Within r2SCAN, neutral Sr_i in rhombohedral SrLaPSe (R3m) (28 atoms per supercell, pure elements as reference) (remark: doubtful) is found to have a formation energy E_f of 3.0 eV.

Within SOGGA, Bi_Sn in trigonal Ba3MnSn2O9 (P-3m1) (1 in every 4 substituted) (remark: doubtful: it includes the strain energy of another functional's geometry) is found to have a substitution energy E_sub of 2.4 eV.

Within HISS, orthorhombic Pd2S3 (Pmmn) is found to have a theoretical bandgap of 1.7 eV.

Within LDA, the (0 0 1) surface of scheelite-type CaMoO4 (I4_1/a) (5.7 Å thick) (remark: doubtful: it includes the strain energy of another functional's geometry) is found to have a γ_surf of 0.7 J/m^2.

β-cristobalite SiO2 (I-42d) was studied in DD-RSH-CAM, where its theoretical bandgap equals 11.0 eV. In experiments on SiO2 (amorphous, fused silica), the band gap is 9.0 eV (298 K).

MgNi2As (Cmcm) was studied in PBEsol, where its theoretical bandgap equals 0.0 eV.

Within r2SCAN, neutral V_Co (next to 8 Ga) in tetragonal Co4ZnGa3 (P4/mmm) (32 atoms/cell) (remark: doubtful: the average over energy may be far from the value at the Fermi level itself, and can even change the other way) is found to have an average DOS within approximately ±0.4 eV of the Fermi level of 0.442 states/eV per atom.

A (100) film of BaPt4Si4 (about 13 Å thick (on the ordered crystal's own axes), with Ir for the outermost Pt) was studied in PBEsol (remark: doubtful), where its average DOS within approximately ±0.2 eV of the Fermi level equals 0.338 states/eV per atom.

Mg6In2N (P4/mmm) was studied in r2SCAN, where its average DOS within approximately ±0.4 eV of the Fermi level equals 0.308 states/eV per atom.

The (0 0 1) surface of orthorhombic Pd8InGa2 (Immm) (6.1 Å thick) was studied in HSEsol (remark: doubtful: it includes the strain energy of another functional's geometry), where its γ_surf equals 1.6 J/m^2.

The (0 1 0) surface of monoclinic Sc2Ag2SnS6 (C2/m) (16.7 Å thick) was studied in HSE06, where its theoretical minimum direct band gap equals 1.756 eV.

Si_As in tetragonal CdSnAs2 (P-4m2) (1 in every 16 substituted) was studied in r2SCAN, where its cell parameter a equals 4.246 Å, its c equals 6.276 Å, its mean distance between the dopant and its 4 nearest neighbours equals 2.571 Å and its relative change in mean atomic volume equals -0.321 %.